## Zn2AsBr (space group P2)
GLLB-SC results
calculated bandgap energy: 1.0 eV

## PtSe2, sheet, +2% biaxial strain in its plane
DFT-PBE results
mean distance to the closest neighbouring atom: 2.545 Å
thickness d from the bottommost to the topmost atom: 2.535 Å
shortest Pt–X distance (X in the first shell): 2.545 Å
first-shell Pt bond distance (max.): 2.545 Å